DFT results

[r²SCAN+rVV10] monoclinic Mo2SeTe3 (space group P2/m, No. 10), 2D form, 4 layers: hole effective mass mh* harmonically averaged over directions = 2.082 m0
[MGGAC] CaHf3N4 (space group P63/mmc): density of states N(E) averaged over approximately EF ± 0.4 eV = 0.232 states/eV per atom